DFT results

formula & symmetry & method & result \\
\hline
Fr$_{2}$Li$_{3}$I$_{5}$ & C2/m & r2SCAN+rVV10 & nearest neighbours (Li–I) 2.72 Å; nearest neighbours (Fr–I) 3.85 Å \\
Pt$_{9}$Ga$_{2}$Sb & P4/mmm & DFT-r2SCAN & nearest neighbours (Pt–Ga) 2.72 Å; nearest neighbours (Pt–Pt) 2.76 Å; nearest neighbours (Pt–Sb) 2.80 Å \\
Ba$_{2}$Ca & R$\bar{3}$m & DFT-r2SCAN & nearest neighbours (Ba–Ca) 4.20 Å \\
Ni$_{2}$PdSi$_{2}$ & P4/mbm & DFT-r2SCAN & nearest neighbours (Ni–Si) 2.35 Å; nearest neighbours (Pd–Si) 2.49 Å \\
Na$_{2}$PbUBr$_{8}$ & P2/m & r2SCAN+U & nearest neighbours (U–Br) 2.78 Å; nearest neighbours (Na–Br) 2.85 Å; nearest neighbours (Pb–Br) 2.92 Å \\
Co$_{4}$InSn$_{6}$ & I$\bar{4}$2m & DFT-r2SCAN & nearest neighbours (Co–Sn) 2.51 Å; nearest neighbours (In–Sn) 3.12 Å \\
BaCd(SeO3)2 & Pnma & DFT-r2SCAN & nearest neighbours (Se–O) 1.66 Å; nearest neighbours (Cd–O) 2.26 Å; nearest neighbours (Ba–O) 2.76 Å \\
Ca$_{2}$Pt$_{4}$SnGe$_{3}$ & P$\bar{4}$m2 & DFT-r2SCAN & nearest neighbours (Pt–Ge) 2.43 Å; nearest neighbours (Pt–Sn) 2.63 Å; nearest neighbours (Ca–Pt) 3.28 Å \\
ScAu$_{2}$In$_{2}$ & Pmmn & DFT-r2SCAN & nearest neighbours (Au–In) 2.82 Å; nearest neighbours (Sc–Au) 2.82 Å \\
Ti$_{8}$Pd$_{3}$Ag & P4/mmm & DFT-r2SCAN & nearest neighbours (Ti–Pd) 2.73 Å; nearest neighbours (Ti–Ti) 2.78 Å; nearest neighbours (Ti–Ag) 2.88 Å \\
Ba$_{2}$AmSnO$_{6}$ & Fm$\bar{3}$m & DFT-r2SCAN & nearest neighbours (Sn–O) 2.07 Å; nearest neighbours (Am–O) 2.20 Å; nearest neighbours (Ba–O) 3.02 Å \\
RbTlHg2Br8 & P-1 & r2SCAN+rVV10 & nearest neighbours (Hg–Br) 2.54 Å; nearest neighbours (Tl–Br) 2.62 Å; nearest neighbours (Rb–Br) 3.38 Å \\
Cs$_{3}$NaTh$_{2}$Te$_{6}$ & C2/m & r2SCAN+rVV10 & nearest neighbours (Th–Te) 2.97 Å; nearest neighbours (Na–Te) 3.27 Å; nearest neighbours (Cs–Te) 3.75 Å \\
PdAlSi & F$\bar{4}$3m & DFT-r2SCAN & nearest neighbours (Pd–Al) 2.51 Å; nearest neighbours (Pd–Si) 2.51 Å \\
Rb$_{3}$Pa$_{3}$HfSe$_{8}$ & R$\bar{3}$m & r2SCAN+rVV10 & nearest neighbours (Hf–Se) 2.72 Å; nearest neighbours (Pa–Se) 2.90 Å; nearest neighbours (Rb–Se) 3.35 Å \\
Cu3Se2S & Cmcm & DFT-r2SCAN & nearest neighbours (Cu–S) 2.23 Å; nearest neighbours (Cu–Se) 2.37 Å \\
Hf$_{2}$Mn$_{12}$P$_{7}$ & P$\bar{6}$ & DFT-r2SCAN & nearest neighbours (Mn–P) 2.28 Å; nearest neighbours (Hf–P) 2.74 Å \\
CsBiCuCl$_{6}$ & C2 & r2SCAN+rVV10 & nearest neighbours (Cu–Cl) 2.28 Å; nearest neighbours (Bi–Cl) 2.63 Å; nearest neighbours (Cs–Cl) 3.39 Å \\
Ba$_{4}$AgZr$_{3}$O$_{12}$ & Im$\bar{3}$m & DFT-r2SCAN & nearest neighbours (Zr–O) 2.08 Å; nearest neighbours (Ag–O) 2.10 Å; nearest neighbours (Ba–O) 2.96 Å \\
Sr$_{2}$Ge$_{3}$O$_{8}$ & P2$_{1}$/c & DFT-r2SCAN & nearest neighbours (Ge–O) 1.70 Å; nearest neighbours (Sr–O) 2.47 Å \\
RbLaHgCl$_{6}$ & P$\bar{3}$1c & r2SCAN+rVV10 & nearest neighbours (Hg–Cl) 2.68 Å; nearest neighbours (La–Cl) 2.80 Å; nearest neighbours (Rb–Cl) 3.24 Å \\
CaIr4In2Ge4 & I-42m & DFT-r2SCAN & nearest neighbours (Ir–Ge) 2.36 Å; nearest neighbours (Ir–In) 2.74 Å; nearest neighbours (Ca–Ge) 3.19 Å \\
Hf4MoPd & P4/mmm & DFT-r2SCAN & nearest neighbours (Hf–Mo) 2.84 Å; nearest neighbours (Hf–Pd) 2.88 Å \\
Y3Pd5Cu2 & P4/mbm & DFT-r2SCAN & nearest neighbours (Pd–Cu) 2.53 Å; nearest neighbours (Y–Cu) 2.82 Å; nearest neighbours (Y–Pd) 2.92 Å \\
Zr2TiZnN & P4/mmm & DFT-r2SCAN & nearest neighbours (Ti–N) 2.01 Å; nearest neighbours (Zr–N) 2.25 Å; nearest neighbours (Zr–Zn) 3.01 Å \\
In$_{3}$Sn & Immm & DFT-r2SCAN & nearest neighbours (In–Sn) 3.25 Å \\
YZr$_{2}$Ni$_{9}$ & P4/mmm & DFT-r2SCAN & nearest neighbours (Zr–Ni) 2.59 Å; nearest neighbours (Ni–Ni) 2.61 Å; nearest neighbours (Y–Ni) 2.65 Å \\
Zr3Al & P63/mmc & DFT-r2SCAN & nearest neighbours (Zr–Zr) 3.00 Å; nearest neighbours (Zr–Al) 3.07 Å \\
Sr$_{3}$Pd$_{2}$Ga$_{4}$ & C2/m & DFT-r2SCAN & nearest neighbours (Pd–Ga) 2.51 Å; nearest neighbours (Ga–Ga) 2.53 Å; nearest neighbours (Sr–Pd) 3.33 Å; nearest neighbours (Sr–Ga) 3.34 Å \\
Mg$_{2}$RhZn$_{6}$ & P4$_{2}$/mnm & DFT-r2SCAN & nearest neighbours (Mg–Rh) 2.69 Å; nearest neighbours (Mg–Zn) 2.71 Å; nearest neighbours (Zn–Zn) 2.72 Å \\
MgCr$_{2}$Ge$_{4}$O$_{12}$ & C2 & r2SCAN+U & nearest neighbours (Ge–O) 1.71 Å; nearest neighbours (Cr–O) 1.93 Å; nearest neighbours (Mg–O) 2.13 Å \\
CaMnTi2N4 & Cmcm & DFT-r2SCAN & nearest neighbours (Mn–N) 1.84 Å; nearest neighbours (Ti–N) 1.93 Å; nearest neighbours (Ca–N) 2.37 Å \\